Calculated properties

At the HSE06 level, titanium cobalt phosphide (TiCo2P2) (space group P-3m1) shows a calculated band-gap energy of 0.0 eV.